Computed values

| Crystal | Space group | Method | Remark | Highest Γ-point phonon frequency [cm-1] |
|---|---|---|---|---|
| orthorhombic Zr₂CSi | Pmn2₁ | PET-OMat-S (machine-learned potential) | doubtful: it relaxed to a cell whose proportions differ from the given one's by over 8%; without LO-TO splitting | 541 |
| rhombohedral Ba₂Pt₆AlP | R3̄m | GGA-PBEsol | without LO-TO splitting | 422 |
| tetragonal ScNbSi | P4/nmm | PET-OMAD-S (machine-learned potential) | without LO-TO splitting | 324 |
| orthorhombic RbSnCl₃ | Amm2 | GGA-PBEsol | without LO-TO splitting | 89 |
| MgAuAg3 | Cmcm | EAM (force field) | doubtful: it relaxed to a cell whose proportions differ from the given one's by over 8%; without LO-TO splitting | 292 |
| tetragonal Mo₃Cr₄ | I4/mmm | PET-OMat-S (machine-learned potential) | without LO-TO splitting | 298 |
| TiCoSi | P21/m | PET-OMat-S (machine-learned potential) | without LO-TO splitting | 437 |
| trigonal SrCaCu₂P₂ | P3̄m1 | PET-MAD-S 1.6 (machine-learned potential) | without LO-TO splitting | 267 |
| rhombohedral Sc₄Co₂Cu | R3̄m | GGA-PBEsol | without LO-TO splitting | 268 |
| tetragonal Sc₄Ru₃Fe | I4/mmm | GGA-PBEsol | without LO-TO splitting | 290 |
| tetragonal Hf₂Rh₂Au | P4/mbm | MACE-MPA-0 (machine-learned potential) | without LO-TO splitting | 212 |
| tetragonal TaNb₇ | I4/mmm | MACE-MPA-0 (machine-learned potential) | without LO-TO splitting | 208 |
| rhombohedral FePtPdNi | R3m | EAM (force field) | without LO-TO splitting | 252 |
| tetragonal Y₅Ir₄Ni | P4/mmm | SevenNet-0 (machine-learned potential) | without LO-TO splitting | 199 |
| tetragonal Mg₃RhCu₂ | P4/mmm | PET-OMAD-S (machine-learned potential) | without LO-TO splitting | 317 |
| monoclinic Zr₂TiRuN₄ | P2₁/m | SevenNet-0 (machine-learned potential) | without LO-TO splitting | 545 |
| monoclinic Ba₂AgIn₂ | C2/m | PET-OMAD-S (machine-learned potential) | without LO-TO splitting | 143 |
| tetragonal Sc₄ZrZn | P4/mmm | PET-MAD-S 1.6 (machine-learned potential) | without LO-TO splitting | 202 |
| Ti3Co2Ga3 | P-62m | PET-OMat-S (machine-learned potential) | without LO-TO splitting | 253 |
| tetragonal Co₃PtNi₂ | I4₁/amd | r²SCAN | without LO-TO splitting | 274 |
| rhombohedral CaCu₂Si | R3̄m | PET-OMat-S (machine-learned potential) | without LO-TO splitting | 338 |
| Ti6WAl5 | Cmmm | EAM (force field) | doubtful: it relaxed to a cell whose proportions differ from the given one's by over 8%; without LO-TO splitting | 283 |
| MgSc2Hf | R-3m | SevenNet-0 (machine-learned potential) | without LO-TO splitting | 167 |
| rhombohedral Ru₂Ir₂Co | R3m | MACE-MPA-0 (machine-learned potential) | without LO-TO splitting | 210 |
| Ba2RhNi2 | R-3m | r²SCAN | without LO-TO splitting | 223 |
| trigonal Cd₃ZnS₂Te₂ | P3m1 | MACE-MPA-0+D3(BJ) (machine-learned potential) | without LO-TO splitting | 273 |
| tetragonal Ta₃Te₂ | I4/mmm | rVV10 | without LO-TO splitting | 196 |
| trigonal ScPd₂In₂ | P3̄m1 | PET-OMAD-S (machine-learned potential) | without LO-TO splitting | 223 |
| Nb2CrFe3 | P63/mmc | GGA-PBEsol | without LO-TO splitting | 330 |
| orthorhombic In₂Al₃Sb₅ | Imm2 | PET-MAD-S 1.6 (machine-learned potential) | without LO-TO splitting | 316 |
| tetragonal TiVGe | I4/mmm | PET-OMat-S (machine-learned potential) | without LO-TO splitting | 314 |
| Cd4ZnS5 | R3m | Stillinger-Weber (force field) | without LO-TO splitting | 441 |